YRh₄CuGa₂ (P4/mmm); r2SCAN+SOC; cell volume per atom 14.7 Å^3/atom
WAlS₃O (P1̄); PET-OMAD-S (machine-learned potential) (remark: doubtful: the cell and its end members may not have kept one structure); mixing enthalpy with respect to P21/c WAlO₄ and P21/c WAlS₄ 159.8 meV/atom
ScSbO₄ (Cmmm), -1.6% uniaxial strain along [010]; r²SCAN; cell volume per atom 11.8 Å^3/atom
Ga2Te2S (Cc); GGA-PBEsol; cell volume per atom 29.2 Å^3/atom
PbSb₂SnO₆ (R3); MACE-MPA-0+D3(BJ) (machine-learned potential); Voigt–Reuss–Hill shear modulus 10.61 GPa; Hill Young's modulus E_H 28.60 GPa; second-order elastic constant C11 76.95 GPa; second-order elastic constant C12 42.37 GPa; second-order elastic constant C13 10.75 GPa; second-order elastic constant C33 35.89 GPa
CoPdNi₂ (R3m), +1.2% biaxial strain in the (0001) plane; PBEsol+DMFT; computed band-gap energy 0.00 eV
Pt₃Cu (P6₃/mmc); r²SCAN; ρ_ph(300 K) in the ab plane 13.74 μΩ cm; 300 K lattice-scattering resistivity along c 13.41 μΩ cm; e-ph coupling constant 0.473; mean free path l_e of conduction electrons at 300 K 5.677 nm
Pb₂CdSnS₄ (R3m); PBE0+SOC; cell volume per atom 24.7 Å^3/atom
MgCuNi2C (P4/mmm); PBEsol+DMFT; largest long-lived d-shell local moment in the paramagnetic state 0.083 Bohr magnetons; largest instantaneous d-shell moment m_inst 0.988 Bohr magnetons; mass enhancement m*/m 1.236
VIr₂Zn (P4/mmm); MACE-MPA-0 (machine-learned potential); bulk modulus K 224 GPa
HfTaIn₄ (P4/mmm); GGA-PBEsol; density of states within about 0.2 eV of the Fermi energy 0.450 states/eV per atom; Voigt–Reuss–Hill shear modulus 35.56 GPa; Hill Young's modulus E_H 94.77 GPa; second-order elastic constant C11 121.4 GPa; second-order elastic constant C12 94.98 GPa; second-order elastic constant C13 53.66 GPa
AgZrRuRh (F4̄3m), on the lattice of MgZrRuRh; HSE06; computed band-gap energy 0.00 eV